DFT-PBE run on Mn2Pt2GaBi [R3m], alternating spin-up and spin-down (10-10) planes finished: density of states within about 0.4 eV of the Fermi level = 0.558 states/eV per atom, largest spin moment on one atom = 3.950 μB, energy relative to the ferromagnetic start = 17.35 meV per Mn atom
DFT-PBE run on Er4Mn13B4 [Cmmm] finished: energy of formation = 0.10 eV/atom